First-principles data

| crystal | space group | system | method | remark | result |
|---|---|---|---|---|---|
| Mo₂SSe₇W₂ | Cm, No. 8 | -1.5% [001] uniaxial strain, lateral dimensions fixed | r2SCAN+D3(BJ) | - | mean distance to the nearest neighbour 2.485 Å; shortest distance from W to its first shell of neighbours 2.513 Å; longest distance from W to its first shell of neighbours 2.524 Å |
| MgCdBe4Te6 | P3m1 | - | DFT (PBEsol) | - | elastic Debye temperature 249.7 K |
| MgIn4GaO8 | R3m | - | DFT (PBEsol) | - | bulk modulus 142 GPa |
| GeMgO₄Pb | Pmc2₁, No. 26 | - | DFT (LDA) | doubtful: the cell isn't fully relaxed | formation energy -1.54 eV/atom |
| Se₃TeTiW | P3m1, No. 156 | - | rev-vdW-DF2 | - | volume 22.8 Å³/atom |
| ordered Sn₀.₂₅Ge₀.₁₂₅Si₀.₆₂₅ | P3m1, No. 156 | - | hybrid DFT (HSE06) | - | formation energy 0.15 eV/atom |
| ordered Sn₀.₃₇₅Si₀.₁₂₅Ge₀.₅ | Cm, No. 8 | - | DFT (r2SCAN) | - | volume 27.0 Å³/atom |
| GaO₃Sc | R32, No. 155 | - | TASK | doubtful | hole mass (harmonic mean over directions) 2.290 m_e |
| CaF2 | Fm-3m | -1.5% uniaxial strain along [110] | WC | - | energy relative to the unstrained cell 1.276 meV/atom; uniaxial stress, positive in tension -1.498 GPa |
| HgRh2NiC | P4/mmm | - | hybrid DFT (HSE06) | - | elastic constant C33 310.5 GPa; elastic constant C44 78.14 GPa; Poisson's ratio (Hill average) 0.329; longitudinal speed of sound in a polycrystal 5.285 km/s; transverse speed of sound in a polycrystal 2.669 km/s; elastic Debye temperature 380.9 K |
| Mo₂Nb₄Ta₃ | P-3m1, No. 164 | using the Nb₄W₃Mo₂ cell parameters | PET-OMAD-S (machine-learned potential) | without LO-TO splitting | highest zone-center phonon 234 cm-1 |
| PtRuTi | P6₃/mmc, No. 194 | - | DFT (PBEsol) | - | bulk modulus 248 GPa |